Computed values

With scalar-relativistic Hartree-Fock, we obtain for an isolated neutral Ti–Cs atom pair (head-on approach along the lowest potential curve found, at the stated c.m. energy) (remark: not checked against measurements) a r_min at 3 eV of 2.383 Å, a r_min at 10 eV of 1.889 Å, a r_min at 30 eV of 1.532 Å, a r_min at 100 eV of 1.172 Å, a r_min at 300 eV of 0.888 Å and a r_min at 1000 eV of 0.617 Å.
With scalar-relativistic MP2, we obtain for an isolated neutral Al–Sr atom pair (head-on approach along the lowest potential curve found, at the stated c.m. energy) (remark: not checked against measurements) a r_min at 1000 eV of 0.505 Å and a r_min at 3000 eV of 0.3295 Å.
With scalar-relativistic CCSD(T), we obtain for an isolated neutral H–Pt atom pair (head-on approach along the lowest potential curve found, at the stated c.m. energy) (remark: not checked against measurements) a r_min at 300 eV of 0.3741 Å, a r_min at 1000 eV of 0.225 Å and a r_min at 3000 eV of 0.1313 Å.
With scalar-relativistic CCSD(T), we obtain for an isolated neutral Zr–Cd atom pair (head-on approach along the lowest potential curve found, at the stated c.m. energy) (remark: not checked against measurements) a r_min at 1 eV of 2.392 Å, a r_min at 3 eV of 2.129 Å, a r_min at 10 eV of 1.803 Å, a r_min at 30 eV of 1.497 Å, a r_min at 100 eV of 1.181 Å and a r_min at 300 eV of 0.929 Å.
Calculations on an isolated neutral O–Cu atom pair (head-on approach along the lowest potential curve found, at the stated c.m. energy) with scalar-relativistic LDA (remark: not checked against measurements) yield a r_min at 1 eV of 1.258 Å, a r_min at 3 eV of 1.214 Å, a r_min at 10 eV of 1.112 Å, a r_min at 30 eV of 0.960 Å, a r_min at 100 eV of 0.746 Å and a r_min at 300 eV of 0.558 Å.
Calculations on an isolated neutral H–Ge atom pair (head-on approach along the lowest potential curve found, at the stated c.m. energy) with scalar-relativistic ωB97M-V (remark: not checked against measurements) yield a r_min at 1 eV of 1.085 Å, a r_min at 3 eV of 1.013 Å, a r_min at 10 eV of 0.864 Å, a r_min at 30 eV of 0.671 Å, a r_min at 100 eV of 0.4441 Å and a r_min at 300 eV of 0.2886 Å.
With scalar-relativistic CCSD(T), we obtain for an isolated neutral B–Ti atom pair (head-on approach along the lowest potential curve found, at the stated c.m. energy) (remark: not checked against measurements) a r_min at 1 eV of 1.423 Å, a r_min at 3 eV of 1.310 Å, a r_min at 10 eV of 1.119 Å, a r_min at 100 eV of 0.701 Å, a r_min at 300 eV of 0.4964 Å and a r_min at 1000 eV of 0.3066 Å.
Calculations on an isolated neutral Cu–Cs atom pair (head-on approach along the lowest potential curve found, at the stated c.m. energy) with scalar-relativistic r²SCAN (remark: not checked against measurements) yield a r_min at 1000 eV of 0.642 Å and a r_min at 3000 eV of 0.4587 Å.
With scalar-relativistic Hartree-Fock, we obtain for an isolated neutral Fe–Hg atom pair (head-on approach along the lowest potential curve found, at the stated c.m. energy) (remark: not checked against measurements) a r_min at 1000 eV of 0.656 Å and a r_min at 3000 eV of 0.477 Å.
Calculations on an isolated neutral S–In atom pair (head-on approach along the lowest potential curve found, at the stated c.m. energy) with scalar-relativistic ωB97M-V (remark: not checked against measurements) yield a r_min at 1000 eV of 0.567 Å and a r_min at 3000 eV of 0.3842 Å.
Calculations on an isolated neutral Ne–Sn atom pair (head-on approach along the lowest potential curve found, at the stated c.m. energy) with scalar-relativistic CCSD(T) (remark: not checked against measurements) yield a r_min at 1 eV of 2.066 Å, a r_min at 3 eV of 1.775 Å, a r_min at 10 eV of 1.479 Å, a r_min at 30 eV of 1.233 Å, a r_min at 100 eV of 0.975 Å and a r_min at 300 eV of 0.726 Å.
With scalar-relativistic PBE0, we obtain for an isolated pair of neutral Se and Br atoms (lowest electronic state found, head-on collision, by centre-of-mass energy) (remark: not checked against measurements) a r_min at 1000 eV of 0.612 Å and a r_min at 3000 eV of 0.427 Å.
Calculations on an isolated neutral Cu–Ta atom pair (head-on approach along the lowest potential curve found, at the stated c.m. energy) with scalar-relativistic Hartree-Fock (remark: not checked against measurements) yield a r_min at 300 eV of 0.857 Å, a r_min at 1000 eV of 0.648 Å and a r_min at 3000 eV of 0.4736 Å.
With scalar-relativistic ωB97M-V, we obtain for an isolated neutral O–Ag atom pair (head-on approach along the lowest potential curve found, at the stated c.m. energy) (remark: not checked against measurements) a r_min at 1 eV of 1.542 Å, a r_min at 3 eV of 1.458 Å, a r_min at 10 eV of 1.296 Å, a r_min at 30 eV of 1.102 Å, a r_min at 100 eV of 0.862 Å and a r_min at 300 eV of 0.655 Å.
With scalar-relativistic Hartree-Fock, we obtain for an isolated neutral Ne–Ni atom pair (head-on approach along the lowest potential curve found, at the stated c.m. energy) (remark: not checked against measurements) a r_min at 1 eV of 2.043 Å, a r_min at 3 eV of 1.634 Å, a r_min at 10 eV of 1.330 Å, a r_min at 30 eV of 1.087 Å, a r_min at 100 eV of 0.830 Å and a r_min at 300 eV of 0.601 Å.
With scalar-relativistic PBE0, we obtain for an isolated neutral Ca–Se atom pair (head-on approach along the lowest potential curve found, at the stated c.m. energy) (remark: not checked against measurements) a r_min at 1000 eV of 0.535 Å and a r_min at 3000 eV of 0.3665 Å.
Calculations on an isolated neutral Nb–Te atom pair (head-on approach along the lowest potential curve found, at the stated c.m. energy) with scalar-relativistic r²SCAN (remark: not checked against measurements) yield a r_min at 1 eV of 1.965 Å, a r_min at 3 eV of 1.899 Å, a r_min at 10 eV of 1.748 Å, a r_min at 30 eV of 1.534 Å, a r_min at 100 eV of 1.236 Å and a r_min at 300 eV of 0.959 Å.
Calculations on an isolated pair of neutral Ne and Re atoms (lowest electronic state found, head-on collision, by centre-of-mass energy) with scalar-relativistic MP2 (remark: not checked against measurements) yield a r_min at 300 eV of 0.721 Å.
With scalar-relativistic ωB97M-V, we obtain for an isolated pair of neutral Br and Mo atoms (lowest electronic state found, head-on collision, by centre-of-mass energy) (remark: not checked against measurements) a r_min at 1000 eV of 0.633 Å and a r_min at 3000 eV of 0.4562 Å.
With scalar-relativistic PBE0, we obtain for an isolated neutral Y–W atom pair (head-on approach along the lowest potential curve found, at the stated c.m. energy) (remark: not checked against measurements) a r_min at 300 eV of 0.938 Å, a r_min at 1000 eV of 0.699 Å and a r_min at 3000 eV of 0.515 Å.
With scalar-relativistic PBE0, we obtain for an isolated neutral Cr–Pb atom pair (head-on approach along the lowest potential curve found, at the stated c.m. energy) (remark: not checked against measurements) a r_min at 300 eV of 0.894 Å, a r_min at 1000 eV of 0.656 Å and a r_min at 3000 eV of 0.4729 Å.
With scalar-relativistic PBE0, we obtain for an isolated neutral As–Au atom pair (head-on approach along the lowest potential curve found, at the stated c.m. energy) (remark: not checked against measurements) a r_min at 1000 eV of 0.684 Å and a r_min at 3000 eV of 0.505 Å.
Calculations on an isolated neutral Al–I atom pair (head-on approach along the lowest potential curve found, at the stated c.m. energy) with scalar-relativistic Hartree-Fock (remark: not checked against measurements) yield a r_min at 1000 eV of 0.551 Å and a r_min at 3000 eV of 0.3689 Å.
Calculations on an isolated pair of neutral Fe and Kr atoms (lowest electronic state found, head-on collision, by centre-of-mass energy) with scalar-relativistic r²SCAN (remark: not checked against measurements) yield a r_min at 1000 eV of 0.573 Å and a r_min at 3000 eV of 0.3964 Å.